DFT results

When SrGe<sub>5</sub>(P<sub>2</sub>Se<sub>6</sub>)<sub>3</sub> [Pc, no. 7] is calculated with r2SCAN+rVV10, the elastic shear modulus is 14 GPa and the elastic modulus is 34 GPa.
When Cs<sub>3</sub>KSnO<sub>4</sub> [P2<sub>1</sub>/c, no. 14] is calculated with r2SCAN meta-GGA, the elastic shear modulus is 12 GPa and the elastic modulus is 32 GPa.
When BiPSe<sub>3</sub> [R3c, no. 161] is calculated with r2SCAN meta-GGA, the elastic shear modulus is 8 GPa and the elastic modulus is 21 GPa.
When NiCu<sub>3</sub>Zn<sub>2</sub> [P4/mmm, no. 123] is calculated with r2SCAN meta-GGA, the elastic shear modulus is 55 GPa and the elastic modulus is 148 GPa.
When Tc<sub>4</sub>Os<sub>4</sub>CN [P-6m2, no. 187] is calculated with r2SCAN meta-GGA, the elastic shear modulus is 238 GPa and the elastic modulus is 595 GPa.
We ran r2SCAN meta-GGA on VBeSi [P6<sub>3</sub>/mmc, no. 194] and found that its elastic shear modulus is 107 GPa and its elastic modulus is 262 GPa.
We ran DFT (PBEsol) on B2 ScIr [Pm-3m, no. 221] and found that its elastic shear modulus is 70 GPa and its elastic modulus is 185 GPa.
We ran r2SCAN meta-GGA on MnFeNi<sub>2</sub>B<sub>4</sub> [Pmm2, no. 25] and found that its elastic shear modulus is 152 GPa and its elastic modulus is 380 GPa.
When YTc<sub>4</sub>Si<sub>2</sub> [Cmmm, no. 65] is calculated with r2SCAN+rVV10, the elastic shear modulus is 99 GPa and the elastic modulus is 251 GPa.
We ran r2SCAN meta-GGA on TiWSi<sub>4</sub> [F222, no. 22] and found that its elastic shear modulus is 134 GPa and its elastic modulus is 322 GPa.
When GdNb<sub>3</sub>O<sub>6</sub> [P6<sub>3</sub>22, no. 182] is calculated with r2SCAN meta-GGA, the elastic shear modulus is 104 GPa and the elastic modulus is 259 GPa.
When AlTa<sub>3</sub>O<sub>6</sub> [P6<sub>3</sub>22, no. 182] is calculated with r2SCAN meta-GGA, the elastic shear modulus is 141 GPa and the elastic modulus is 341 GPa.
We ran r2SCAN meta-GGA on Zr<sub>4</sub>Mo [I4/m, no. 87] and found that its elastic shear modulus is 38 GPa and its elastic modulus is 100 GPa.
When Hf<sub>3</sub>Ti<sub>2</sub>Si<sub>3</sub>B [P6<sub>3</sub>/mcm, no. 193] is calculated with r2SCAN meta-GGA, the elastic shear modulus is 117 GPa and the elastic modulus is 283 GPa.
When Mo4SiO8 [F-43m] is calculated with r2SCAN meta-GGA, the elastic shear modulus is 83 GPa and the elastic modulus is 215 GPa.
We ran r2SCAN meta-GGA on TiTaC<sub>2</sub> [R-3m, no. 166] and found that its elastic shear modulus is 223 GPa and its elastic modulus is 536 GPa.